DFT results

ωB97X-D3(BJ) gives gaseous Rh(PF3) (name: (trifluorophosphine)rhodium) a Rh–P separation of 2.097 Å.